First-principles data

Formula & System & Method & avg. bond length (stretching bonds) [Å] \\
\hline
SiO$_2$(101) (α-cristobalite, 4.9 single silanols/nm²) & band of the O-H stretch of OH bonded to Si (one mode per cell) at the reacting site before the step Ga-O-H* + HfCl4 → Ga-O-HfCl3* + HCl (earlier: GaMe3 binds at O-H and loses Me as CH4, then H2O replaces the grafted group's Me with OH, releasing CH4 (twice)), 1.6 nm² cell & rev-vdW-DF2 & 0.974 \\